Simulation summary

1. LaZnSn [P-6m2, #187]: r2SCAN meta-GGA wavelength of the reflectance dip 580 nm, dip reflectivity R_dip 45 %
2. Ba2MgB6O12 [R-3, #148]: r2SCAN meta-GGA stiffness matrix element C11 186 GPa, stiffness matrix element C12 40.0 GPa, stiffness matrix element C13 33.3 GPa, stiffness matrix element C33 78.6 GPa, stiffness matrix element C44 16.1 GPa, stiffness matrix element C14 -9.1 GPa